luzonite-type Ga0.75Al0.25As, substitutional Sr impurity at the Al site, atomically ordered alloy by r2SCAN with HSE06 band edges (remark: a lower state may be missing; this method missed its lab check on levels) => zero phonon line (electron capture at charge 0) 1.19 eV, relaxation energy (electron capture at charge 0) 0.14 eV, mean phonon energy (electron capture at charge 0) 19 meV, classical barrier to nonradiative capture (electron capture at charge 0) 2.01 eV, emission width at 300 K (electron capture at charge 0) 0.20 eV